Computed values

Calculations on Bi$_{2}$NiIn$_{2}$Ag [#22] with DFT (PBEsol) yield a calculated bandgap of 0.00 eV.
With hybrid DFT (HSE06), we obtain for Ga$_{4}$V$_{3}$Ta [#8] a calculated bandgap of 0.00 eV.